Calculations on an O vacancy with added H and OH near the interface of SiO2 on Si(001) (model 3) (0.3 Å into the Si from interface 1) with HISS (remark: one site in one model; a lower structure may be missing; not checked against measurements) yield a passivation reaction energy (exothermic negative), exchanging atoms with H2 and O2 gas molecules, Fermi level at mid-gap of silicon of -4.12 eV and a passivation reaction energy (negative if exothermic) from H2O (Fermi level at mid-gap of Si) of -1.36 eV.